crystal, space group, system, method, result
Zn4Ag3Pt, -, "(110)-oriented film, about 8 Å thick, with Cu for the outermost Ag", r2SCAN, E_vac − EF 4.53 eV
In3CuNi, P3m1, "neutral missing In atom (VIn) (next to 3 Cu, 6 In and 2 Ni), 30-atom cell, from the pure elements", PBEsol, defect formation energy 0.90 eV